1. NaMgBi (space group P4/nmm): QSGW with the vertex fundamental gap from vertex-corrected quasiparticle self-consistent GW 1.10 eV, minimum direct band gap from QSGW with vertex corrections 1.12 eV
2. antifluorite Na₂O: QSGW with the vertex fundamental gap from vertex-corrected quasiparticle self-consistent GW 5.81 eV, minimum direct band gap from QSGW with vertex corrections 5.81 eV
3. LiSrP (space group P6₃/mmc): QSGW with the vertex fundamental gap from vertex-corrected quasiparticle self-consistent GW 2.54 eV, minimum direct band gap from QSGW with vertex corrections 2.58 eV
4. SrCa3Si2 (space group I-42d): QSGW with the vertex fundamental gap from vertex-corrected quasiparticle self-consistent GW 1.27 eV, minimum direct band gap from QSGW with vertex corrections 1.27 eV
5. Rb₂Pb₂O₃ (space group R32): QSGW with the vertex fundamental gap from vertex-corrected quasiparticle self-consistent GW 3.42 eV, minimum direct band gap from QSGW with vertex corrections 3.45 eV